According to PBEsol, neutral F at an interstitial site (F_i) in Cs3KAu2P2 (Pm, no. 6) (32-atom host supercell, chemical potentials taken from the elemental phases) has a formation energy of -3.8 eV.